Computed values

TaNb$_{5}$CN$_{5}$ [P3m1]; LDA; density of states within about 0.4 eV of the Fermi level: 0.446 states/eV per atom
W$_{2}$MoSi$_{6}$ (tungsten molybdenum silicide) [C222], +2.4% biaxial (100) strain at constant perpendicular cell length; MACE-MPA-0 (machine-learned potential) (remark: without LO-TO splitting); highest zone-center phonon frequency: 367 cm⁻¹
TiH2 [Fm-3m], on the lattice of ZrH2; rSCAN; calculated band gap: 0.00 eV [measured: unstrained TiH2 (phase not stated): band gap = 0 eV (a metal, no gap)]
Ag3AsSe3 [R3c], +2.25% biaxial strain in the (0001) plane; PBE0; calculated smallest direct gap: 2.270 eV